Calculated properties

[MS-PBEl] ScNbAs in P4/nmm (remark: doubtful: it includes the strain energy of another functional's geometry): formation energy per atom = -0.91 eV/atom